DFT results

Ge2SnSiO8 [P1] was studied in PBEsol, where its computed band gap equals 3.32 eV.
thortveitite-type Cd2As2O7 [C2/m] was studied in HSE06@PBE, where its computed smallest direct gap equals 3.789 eV.
Within PBEsol, MnAu2 [I4/mmm] is found to have a volume of 16.2 Å³ per atom.
Within HSE06, a neutral selenium monovacancy (V(Se)) (site 3 of 3) in a sheet of ordered As2S1.5Se1.5 (calculated in a cell of 30 atoms) (remark: doubtful) is found to have an ionization energy of 5.60 eV.
Within PBEsol, a neutral palladium monovacancy (V(Pd)) in PdNiSi4 [No. 166] (calculated in a cell of 24 atoms) is found to have a density of states within about 0.4 eV of the Fermi level of 0.318 states/eV per atom.
The (10-10) face of Ta2NbC3 [No. 164] (d_slab = 13.7 Å) was studied in r²SCAN, where its work function equals 4.17 eV.
Within r²SCAN+rVV10, schafarzikite-type ZnSb2O4 is found to have a formation energy of -1.52 eV per atom.
Within PBE+D3, a two-dimensional structure of ordered AlSe0.5S0.5 [No. 186] (2L) is found to have an electron effective mass of 0.51 electron masses.
Within SCAN, carbon incorporated on the nitrogen sublattice (C(N)) (site 1 of 3) in HfZr5N6 [No. 187] (with 16.7% carbon) is found to have a density of states within about 0.4 eV of the Fermi level of 0.244 states/eV per atom.
Within optB86b-vdW, tetragonal AgInSe2 (remark: doubtful: it includes the strain energy of another functional's geometry) is found to have a formation energy of -0.35 eV per atom. In the lab, AgInSe2 (I-42d) shows a formation enthalpy of -241.8 kJ/mol.
In4Sb2AsP [P-42m] was studied in PBE+D3(BJ), where its computed band gap equals 0.00 eV.
Within PET-OMat-S (machine-learned potential), WSiC2 [No. 186] is found to have an elastic constant C44 of 67.69 GPa.